When γ-TiH (No. 131) (r2SCAN structure) is calculated with r2SCAN meta-GGA (remark: the lattice has imaginary phonons at 295 K in one or more functionals), the ρλ along the a axis at constant λ is 24.5 ×10⁻¹⁶ Ω m², the ρ₀λ product along c (constant mean free path approximation) is 8.58 ×10⁻¹⁶ Ω m² and the resistivity scaling figure of merit ρλ (constant-λ approximation, from orientation-averaged σ) is 15.1 ×10⁻¹⁶ Ω m².